Calculated properties

YInAl2O6 in R3
functional: PBEsol
mixing enthalpy with respect to R32 InAlO3 and R32 YAlO3: -8.141 meV/atom

YIn3Al4O12 in R3
functional: PBEsol
mixing enthalpy with respect to R32 InAlO3 and R32 YAlO3: -1.612 meV/atom